{"formula": "4H-SiC–a-Mg0.6Si0.4O1.02N0.25 interface", "xc": "DFT-r2SCAN", "remark": "a learned potential made the glass", "insulator density [g/cm3]": 2.769, "optical dielectric constant of the insulator": 2.806}
{"formula": "MoS2 monolayer–a-Si0.9Mg0.1O1.9 interface", "xc": "DFT-r2SCAN", "remark": "a learned potential made the glass; this method failed its lab check", "insulator density [g/cm3]": 2.335, "optical dielectric constant of the insulator": 2.215}
{"formula": "amorphous In0.7Er0.3O1.5 on GaN", "xc": "DFT-r2SCAN", "remark": "a learned potential made the glass", "insulator density [g/cm3]": 7.320, "optical dielectric constant of the insulator": 4.140}
{"formula": "GaN–a-Be2Tm2O5 interface", "xc": "DFT-r2SCAN", "remark": "a learned potential made the glass", "insulator density [g/cm3]": 7.142, "optical dielectric constant of the insulator": 3.441}
{"formula": "GaN–a-Ga0.9Y0.1O1.29N0.14 interface", "xc": "DFT-r2SCAN", "remark": "a learned potential made the glass", "insulator density [g/cm3]": 5.117, "optical dielectric constant of the insulator": 3.684}
{"formula": "4H-SiC–a-P0.6Hf0.4O1.97N0.22 interface", "xc": "DFT-r2SCAN", "remark": "a learned potential made the glass", "insulator density [g/cm3]": 3.982, "optical dielectric constant of the insulator": 2.602}
{"formula": "amorphous La0.9Sr0.1O1.45 on Si", "xc": "DFT-r2SCAN", "remark": "a learned potential made the glass; this method failed its lab check", "insulator density [g/cm3]": 5.622, "optical dielectric constant of the insulator": 3.920}
{"formula": "Ge–a-Si0.7Zr0.3O2 interface", "xc": "DFT-r2SCAN", "remark": "a learned potential made the glass; this method failed its lab check", "insulator density [g/cm3]": 2.932, "optical dielectric constant of the insulator": 2.623}
{"formula": "amorphous Si0.8Y0.2O1.63N0.18 on GaN", "xc": "DFT-r2SCAN", "remark": "a learned potential made the glass", "insulator density [g/cm3]": 2.826, "optical dielectric constant of the insulator": 2.561}
{"formula": "GaN–a-Hf0.8Ga0.2O1.9 interface", "xc": "DFT-r2SCAN", "remark": "a learned potential made the glass", "insulator density [g/cm3]": 8.430, "optical dielectric constant of the insulator": 4.051}
{"formula": "4H-SiC–a-Si0.7Lu0.3O1.85 interface", "xc": "DFT-r2SCAN", "remark": "a learned potential made the glass", "insulator density [g/cm3]": 4.158, "optical dielectric constant of the insulator": 2.543}
{"formula": "4H-SiC–a-Ti0.6La0.4O1.31N0.33 interface", "xc": "DFT-r2SCAN", "remark": "a learned potential made the glass", "insulator density [g/cm3]": 4.789, "optical dielectric constant of the insulator": 5.083}
{"formula": "GaP–a-B2Hf2O7 interface", "xc": "DFT-r2SCAN", "remark": "a learned potential made the glass; this method failed its lab check", "insulator density [g/cm3]": 5.603, "optical dielectric constant of the insulator": 3.046}
{"formula": "amorphous Si1O0.8N0.8 on InP", "xc": "DFT-r2SCAN", "remark": "a learned potential made the glass; this method failed its lab check", "insulator density [g/cm3]": 2.489, "optical dielectric constant of the insulator": 2.884}
{"formula": "Si–a-Ga0.7Nb0.3O1.8 interface", "xc": "DFT-r2SCAN", "remark": "a learned potential made the glass; this method failed its lab check", "insulator density [g/cm3]": 4.280, "optical dielectric constant of the insulator": 3.360}
{"formula": "MoS2 monolayer–a-Mg0.7Al0.3O1.15 interface", "xc": "DFT-r2SCAN", "remark": "a learned potential made the glass; this method failed its lab check", "insulator density [g/cm3]": 2.891, "optical dielectric constant of the insulator": 2.761}
{"formula": "Si–a-Y0.7Zr0.3O1.65 interface", "xc": "DFT-r2SCAN", "remark": "a learned potential made the glass; this method failed its lab check", "insulator density [g/cm3]": 5.085, "optical dielectric constant of the insulator": 3.978}
{"formula": "Si–a-ZrO1.22N0.52 interface", "xc": "DFT-r2SCAN", "remark": "a learned potential made the glass; this method failed its lab check", "insulator density [g/cm3]": 5.437, "optical dielectric constant of the insulator": 5.655}
{"formula": "amorphous SiO2 on SiGe", "xc": "DFT-r2SCAN", "remark": "a learned potential made the glass; this method failed its lab check", "insulator density [g/cm3]": 2.308, "optical dielectric constant of the insulator": 2.179}
{"formula": "amorphous Ta0.7La0.3O2.2 on monolayer WSe2", "xc": "DFT-r2SCAN", "remark": "a learned potential made the glass; this method failed its lab check", "insulator density [g/cm3]": 7.265, "optical dielectric constant of the insulator": 4.108}
{"formula": "GaN–a-DyLaO3 interface", "xc": "DFT-r2SCAN", "remark": "a learned potential made the glass", "insulator density [g/cm3]": 6.925, "optical dielectric constant of the insulator": 3.981}
{"formula": "Si–a-Si0.9Ge0.1O2 interface", "xc": "DFT-r2SCAN", "remark": "a learned potential made the glass; this method failed its lab check", "insulator density [g/cm3]": 2.433, "optical dielectric constant of the insulator": 2.197}
{"formula": "Ge7Sn–a-Ta2O5 interface", "xc": "DFT-r2SCAN", "remark": "a learned potential made the glass; this method failed its lab check", "insulator density [g/cm3]": 6.855, "optical dielectric constant of the insulator": 3.909}
{"formula": "amorphous Zr0.6Hf0.4O2 on 4H-SiC", "xc": "DFT-r2SCAN", "remark": "a learned potential made the glass", "insulator density [g/cm3]": 6.857, "optical dielectric constant of the insulator": 4.459}
{"formula": "GaN–a-Sn2Ta2O9 interface", "xc": "DFT-r2SCAN", "remark": "a learned potential made the glass", "insulator density [g/cm3]": 6.648, "optical dielectric constant of the insulator": 3.878}
{"formula": "amorphous Ga0.9Be0.1O1.45 on GaN", "xc": "DFT-r2SCAN", "remark": "a learned potential made the glass", "insulator density [g/cm3]": 4.811, "optical dielectric constant of the insulator": 3.339}
{"formula": "MoS2 monolayer–a-Si0.6Al0.4O1.8 interface", "xc": "DFT-r2SCAN", "remark": "a learned potential made the glass; this method failed its lab check", "insulator density [g/cm3]": 2.327, "optical dielectric constant of the insulator": 2.228}
{"formula": "amorphous In2O3 on monolayer MoS2", "xc": "DFT-r2SCAN", "remark": "a learned potential made the glass; this method failed its lab check", "insulator density [g/cm3]": 6.756, "optical dielectric constant of the insulator": 4.664}
{"formula": "InGaAs2–a-Y0.7Hf0.3O1.65 interface", "xc": "DFT-r2SCAN", "remark": "a learned potential made the glass; this method failed its lab check", "insulator density [g/cm3]": 6.250, "optical dielectric constant of the insulator": 3.894}
{"formula": "4H-SiC–a-Dy0.7Ga0.3O1.5 interface", "xc": "DFT-r2SCAN", "remark": "a learned potential made the glass", "insulator density [g/cm3]": 7.317, "optical dielectric constant of the insulator": 3.644}
{"formula": "4H-SiC–a-Hf0.8Zr0.2O2 interface", "xc": "DFT-r2SCAN", "remark": "a learned potential made the glass", "insulator density [g/cm3]": 8.292, "optical dielectric constant of the insulator": 4.254}
{"formula": "SiGe3–a-Si0.7Al0.3O0.74N0.74 interface", "xc": "DFT-r2SCAN", "remark": "a learned potential made the glass; this method failed its lab check", "insulator density [g/cm3]": 2.606, "optical dielectric constant of the insulator": 2.988}